DFT results

## Ru2O5 (C2/m)
PBEsol results
formation energy: -0.90 eV per atom

## ordered Al<sub>0.6</sub>In<sub>0.4</sub>P<sub>0.6</sub>Sb<sub>0.4</sub> (Imm2)
PET-OMat-S (machine-learned potential) results
formation energy: -0.29 eV per atom

## RbCaVI<sub>6</sub> (P312)
r2SCAN results
formation energy: -1.42 eV per atom

## Ga<sub>7</sub>N<sub>3</sub>Sb<sub>3</sub>As (P1)
HSE06 results
formation energy: -0.10 eV per atom

## Sr<sub>2</sub>Al<sub>2</sub>O<sub>5</sub> (Ima2)
HSE06 results
formation energy: -3.07 eV per atom

## Zr<sub>2</sub>RhNi<sub>6</sub> (C2/m)
LDA results
remark: doubtful: it includes the strain energy of another functional's geometry
formation energy: -0.44 eV per atom

## Nb3Mo2CrC6 (C2/m)
PET-OMat-S (machine-learned potential) results
formation energy: -0.03 eV per atom

## ordered Sn<sub>0.25</sub>Ge<sub>0.75</sub> (Imm2)
HSE06 results
remark: doubtful: it includes the strain energy of another functional's geometry
formation energy: 0.08 eV per atom

## Hf<sub>8</sub>C<sub>4</sub>N (R-3m)
HSE06 results
formation energy: -1.01 eV per atom

## Y<sub>5</sub>PdTe<sub>4</sub> (I4/m)
r2SCAN results
formation energy: -1.42 eV per atom

## RhCuAg<sub>7</sub> (Imm2)
PBEsol results
formation energy: 0.11 eV per atom

## RhCo8 (I4/mmm)
HSE06 results
remark: doubtful: it includes the strain energy of another functional's geometry
formation energy: -0.13 eV per atom

## ordered RbK₀.₅Na₀.₅CuAs (Pm)
PET-OMat-S (machine-learned potential) results
formation energy: -0.31 eV per atom

## ordered Mo<sub>0.5</sub>W<sub>0.5</sub>PtPd (Pmm2)
MACE-MPA-0 (machine-learned potential) results
formation energy: -0.26 eV per atom

## Mn<sub>2</sub>Ti<sub>3</sub>O<sub>8</sub> (C2/m)
SOGGA results
remark: not the ground state; doubtful: it includes the strain energy of another functional's geometry
formation energy: -2.53 eV per atom

## Ba<sub>6</sub>Zn<sub>6</sub>Ge<sub>3</sub>Sn<sub>2</sub>Si (P-62m)
PBEsol results
formation energy: -0.48 eV per atom

## Cd<sub>2</sub>ZnTe<sub>3</sub> (C2)
r2SCAN results
formation energy: -0.56 eV per atom

## BaCrP<sub>2</sub>O<sub>7</sub> (P-1)
HSE06 results
formation energy: -2.68 eV per atom

## ZrGe<sub>3</sub>S<sub>2</sub>Se<sub>6</sub> (P1)
rev-vdW-DF2 results
formation energy: -0.43 eV per atom

## Sc3InGa4O12 (C2/m)
PBEsol results
formation energy: -2.52 eV per atom

## Pb<sub>3</sub>CdS<sub>2</sub>Se<sub>2</sub> (R-3m)
SCAN+rVV10 results
remark: doubtful: it includes the strain energy of another functional's geometry
formation energy: -0.59 eV per atom

## Zr4Zn2S (C2/m)
LDA results
remark: doubtful: it includes the strain energy of another functional's geometry
formation energy: -0.70 eV per atom

## MgNiO<sub>3</sub> (R-3)
MS2 results
remark: doubtful: it includes the strain energy of another functional's geometry
formation energy: -1.70 eV per atom

## TaNb<sub>2</sub>Mo<sub>3</sub> (Pmma)
HSE06 results
remark: doubtful: it includes the strain energy of another functional's geometry
formation energy: -0.09 eV per atom